Computed values

a wurtzite Al0.67Sc0.33N(0001) capacitor with short-circuited Al(111) electrodes (8 cation planes thick, ordered alloy with zigzag chains of the rarer cation, fcc Al strained to fit the film, abrupt single-domain model, with 1/3 N removed and 1/3 O added for each outermost cation at its top interface, polarized away from the top interface) was studied in LDA on r²SCAN+rVV10 geometries (remark: not checked against measurements; an electrode reconstructed in the reference capacitor; includes any change in the interface's reconstruction), where its energy change from the stoichiometric interface (relative to N2 and O2 at 0 K, uncorrected) equals -2.93 eV per N replaced.